DFT results

With r2SCAN+rVV10, we obtain for a (010)-oriented surface of orthorhombic ordered Sn0.5Ge0.5Se (Pmc21, orthorhombic) a specific surface energy of 0.37 J/m².

Calculations on a (20-3)-oriented surface of monoclinic Ir8Sc7K15O30 (Cm, monoclinic) with r2SCAN meta-GGA yield a specific surface energy of 0.82 J/m².

Calculations on a (100)-oriented surface of monoclinic ordered In0.5Al0.5Cl2 (P21/c, monoclinic) with r2SCAN meta-GGA (remark: perhaps lowered by a distortion) yield a specific surface energy of 0.07 J/m².

Calculations on a (001)-oriented surface of tetragonal TiZrSi (I4/mmm, tetragonal) with DFT (PBEsol) yield a specific surface energy of 2.00 J/m².